Calculated properties

Task: estimate the r2SCAN+rVV10 result for the reaction Ge-S + H2O → Ge-OH + H-S of one molecule with one Ge-S bond in glassy GeS$_{2}$ (reaction product at one 2.15 Å bond chosen for a low-energy saddle point, where the attacked Ge had 3 S neighbours and the leaving S had 2 Ge, its other bond lying at 105° to this one) (remark: a learned potential made the glass; the attacked bond doesn't fully break).
Answer: distance between the attacked Ge and the leaving S 2.36 Å, Ge(attacked)–O(molecule) distance 1.76 Å, distance between the O of the molecule and the transferred H 2.64 Å and internuclear distance r from the migrating H to the leaving-group S 1.36 Å